Simulation summary

formula, space group, system, method, result
(112̄0) B₃AlN₄ surface, P3m1, 5.4 Å thin film, DFT (LDA), theoretical smallest direct gap 2.536 eV
AlP, R-3m, "(0001) surface, 13.2 Å film", revTPSS, surface energy 1.57 J/m²
ordered GaAs₀.₈Sb₀.₂, Imm2, -, PET-OMat-S (machine-learned potential), shear modulus (Hill average) 36.12 GPa; Young's modulus (Hill average) 88.90 GPa
Na₂CaOF₂, P4/mmm, "neutral V_Ca, supercell size: 24 atoms, reference: pure elements", MACE-MPA-0 (machine-learned potential), formation energy 8.32 eV